DFT results

strontium manganese oxide (SrMn4O8) (R-3m) by r2SCAN+U → NN Mn–O separation 1.91 Å, NN Sr–O separation 2.52 Å
YbKAsO4 (R-3) by r2SCAN → NN As–O separation 1.67 Å, NN Yb–O separation 2.31 Å, NN K–O separation 2.59 Å
C6H18Cl4P2Si (P21/c) by r2SCAN+rVV10 → NN C–H separation 1.09 Å, NN C–P separation 1.80 Å, NN Si–Cl separation 2.23 Å
intermetallic LaHfRh2 (P4/mmm) by r2SCAN → NN Hf–Rh separation 2.76 Å, NN La–Rh separation 3.19 Å
intermetallic ZrCo6Zn5 (Cmmm) by r2SCAN → NN Co–Zn separation 2.44 Å, NN Zr–Co separation 2.58 Å
intermetallic La4ScZn5 (P4/mmm) by r2SCAN → closest Zn–Zn contact distance 2.80 Å, NN Sc–Zn separation 2.93 Å, NN La–Zn separation 3.21 Å
Ti2VO2(PO4)2 (P21/c) by r2SCAN+U → NN P–O separation 1.52 Å, NN Ti–O separation 1.76 Å, NN V–O separation 2.08 Å
cesium plutonium vanadium sulfide (CsPuVS4) (P21/m) by r2SCAN+rVV10 → NN V–S separation 2.18 Å, NN Pu–S separation 2.77 Å, NN Cs–S separation 3.42 Å
C15H12Cl4N4S4 (C2/c) by r2SCAN+rVV10 → NN C–H separation 1.08 Å, NN C–N separation 1.34 Å, closest C–C contact distance 1.39 Å, NN N–S separation 1.58 Å, NN C–Cl separation 1.78 Å, NN H–Cl separation 2.52 Å
strontium platinum germanide (SrPt4Ge2) (P42/mnm) by r2SCAN → NN Pt–Ge separation 2.55 Å, NN Sr–Ge separation 3.08 Å
barium titanium arsenide (BaTiAs2) (Cmcm) by r2SCAN+rVV10 → NN Ti–As separation 2.38 Å, NN Ba–As separation 3.40 Å
calcium pyrotantalate (P21) by r2SCAN → NN Ta–O separation 1.82 Å, NN Ca–O separation 2.29 Å
intermetallic ZrPd8Ga2 (C2/m) by r2SCAN → NN Pd–Ga separation 2.48 Å, NN Zr–Pd separation 2.68 Å
Ba5Ga5Sn (P-6m2) by r2SCAN → closest Ga–Ga contact distance 2.65 Å, NN Ba–Ga separation 3.50 Å, NN Ba–Sn separation 3.50 Å
intermetallic LaAu2Al2 (I4/mmm) by r2SCAN → NN Au–Al separation 2.58 Å, NN La–Au separation 3.37 Å
VH2Cl6 (C2) by r2SCAN+U+rVV10 → NN H–Cl separation 1.31 Å, NN V–Cl separation 2.14 Å
PbLi4GeO6 (C2) by r2SCAN → NN Ge–O separation 1.91 Å, NN Li–O separation 1.99 Å, NN Pb–O separation 2.15 Å
intermetallic CrNi8Ir2 (C2/m) by r2SCAN → closest Ni–Ni contact distance 2.45 Å, NN Ni–Ir separation 2.49 Å, NN Cr–Ni separation 2.50 Å
Al4Sb3As (P-43m) by r2SCAN+rVV10 → NN Al–As separation 2.51 Å, NN Al–Sb separation 2.65 Å
thallium manganese fluoride (Tl2MnF5) (P4/mmm) by r2SCAN+U → NN Mn–F separation 1.86 Å, NN Tl–F separation 2.98 Å
MoNaSbO5 (P21/c) by r2SCAN → NN Mo–O separation 1.74 Å, NN Sb–O separation 1.96 Å, NN Na–O separation 2.38 Å
cesium thulium lutetium sulfide (Cs2TmLuS4) (P-3m1) by r2SCAN+rVV10 → NN Lu–S separation 2.71 Å, NN Tm–S separation 2.72 Å, NN Cs–S separation 3.43 Å
V4Mo3Sn (P4/mmm) by r2SCAN → NN V–Mo separation 2.63 Å, NN V–Sn separation 2.75 Å
intermetallic La3RuSn2 (Pnma) by r2SCAN → NN Ru–Sn separation 2.75 Å, NN La–Ru separation 2.87 Å, NN La–Sn separation 3.21 Å